Within r²SCAN+rVV10, monoclinic AsSe2(001) (space group C2/m, no. 12) (Se-terminated, with AsSe beneath) is found to have a mean tensile surface stress averaged over in-plane directions of 0.3 N/m.